Simulation summary

A (100) slab of iridium diboride (IrB2) [Pmmn] (film thickness 7.8 Å) was studied in DFT-LDA (remark: doubtful: it includes the strain energy of another functional's geometry), where its surface energy σ equals 2.32 J/m2. Within LDA (VWN), Rh8Sn(100) surface [I4/mmm] (film thickness 8.1 Å) (remark: doubtful: it includes the strain energy of another functional's geometry) is found to have a surface energy σ of 2.78 J/m2. Within PET-OMat-S (machine-learned potential), Sc2SbSe(001) surface [Pnma] (film thickness 20.2 Å) is found to have a surface energy σ of 1.01 J/m2. CaTiIr2Ge(100) surface [I-4m2] (film thickness 6.0 Å) was studied in r2SCAN+D3(BJ)+SOC, where its surface energy σ equals 1.77 J/m2. Ni3AsS(010) surface [Pmc21] (film thickness 12.9 Å) was studied in optB88-vdW (remark: doubtful: it includes the strain energy of another functional's geometry), where its surface energy σ equals 0.93 J/m2. The (010) surface of Ru3Pt2Ag [Cm] (4.1 Å film) was studied in HSE (remark: doubtful: it includes the strain energy of another functional's geometry), where its surface energy σ equals 2.17 J/m2. The (11-20) surface of In3Ga2P2Sb3 [R3m] (6.5 Å film) was studied in DFT-LDA (remark: doubtful: it includes the strain energy of another functional's geometry), where its surface energy σ equals 0.60 J/m2. Sc3Cu3SiGe2(10-10) surface [P-62m] (film thickness 16.7 Å) was studied in DFT-LDA (remark: doubtful: it includes the strain energy of another functional's geometry), where its surface energy σ equals 1.98 J/m2. Pt2CuIn(100) surface [I4/mmm] (film thickness 4.0 Å) was studied in r2SCAN+SOC, where its surface energy σ equals 1.65 J/m2. Within PET-MAD-S 1.6 (machine-learned potential), the (001) surface of ZrGe [Pnma] (8.1 Å film) is found to have a surface energy σ of 1.38 J/m2. Within DFT-LDA, V3Mo2(11-20) surface [R-3m] (film thickness 8.5 Å) (remark: doubtful: it includes the strain energy of another functional's geometry) is found to have a surface energy σ of 3.07 J/m2. HfPd2P2(11-20) surface [P-3m1] (film thickness 5.8 Å) was studied in HSE (remark: doubtful: it includes the strain energy of another functional's geometry), where its surface energy σ equals 1.14 J/m2.